HfVO$_4$ (Pmn2$_1$, No. 31) was studied in DFT-PBEsol, where its DOS near E$_F$ (about ±0.4 eV) equals 0.406 states/eV per atom, its spin polarization near E$_F$ equals 94.63 %, its maximum atom-resolved spin moment equals 0.965 Bohr magnetons and its ΔE (vs. P21/c phase) equals 15.41 meV atom⁻¹.

NbMo$_3$O$_8$ (Cmmm, No. 65) was studied in DFT-PBEsol, where its DOS near E$_F$ (about ±0.4 eV) equals 0.340 states/eV per atom.

Within DFT-PBE, Li$_2$NiCo$_3$O$_8$ (R3m, No. 160) (pressurized to 3 GPa) is found to have a DOS near E$_F$ (about ±0.4 eV) of 0.567 states/eV per atom, a spin polarization near E$_F$ of 19.04 % and a maximum atom-resolved spin moment of 1.506 Bohr magnetons.

Within vdW-DF-C09, Au$_2$Ag$_3$In$_5$Sn$_2$ (Cm, No. 8) (+2% biaxial strain parallel to (001)) is found to have a DOS near E$_F$ (about ±0.4 eV) of 0.359 states/eV per atom.